GGA-PBEsol gives tetragonal YSc2GaN4 (No. 119) a heat of formation of -1.43 eV atom⁻¹.
vdW-DF2 gives trigonal PtNi3PbSi (No. 156) (remark: doubtful: it includes the strain energy of another functional's geometry) a heat of formation of 0.15 eV atom⁻¹.
GGA-PBE predicts that TaNb3CN3 (R3m) has a heat of formation of -0.91 eV atom⁻¹.
AM05 predicts that hexagonal Ni3AlBi (No. 187) (remark: doubtful: it includes the strain energy of another functional's geometry) has a heat of formation of 0.01 eV atom⁻¹.
LDA predicts that MgSn2ZnO4 (P4mm) (remark: doubtful: it includes the strain energy of another functional's geometry) has a heat of formation of -1.75 eV atom⁻¹.
GGA-PBE predicts that cubic Tm4CoGa6Al6 (No. 229) has a heat of formation of -0.49 eV atom⁻¹.
GGA-PBE gives trigonal La5ScO9 (No. 156) a heat of formation of -3.39 eV atom⁻¹.
GGA-PBEsol gives tetragonal Na2MgF4 (No. 139) a heat of formation of -3.06 eV atom⁻¹.
SCAN gives γ-sodium ferrite (starting from the P212121 structure) (remark: not the ground state; doubtful: it includes the strain energy of another functional's geometry) a heat of formation of -1.75 eV atom⁻¹. In the lab, NaFeO2 (orthorhombic, Pna21) shows a formation enthalpy of -698.3 kJ/mol (298 K).
LDA predicts that trigonal Ge2Ga2Te5 (No. 164) has a heat of formation of -0.14 eV atom⁻¹.
GGA-PBE predicts that orthorhombic ZrTaCu2 (No. 51) has a heat of formation of 0.05 eV atom⁻¹.
revTPSS gives monoclinic TiNbVN3 (No. 12) (remark: doubtful: it includes the strain energy of another functional's geometry) a heat of formation of -1.24 eV atom⁻¹.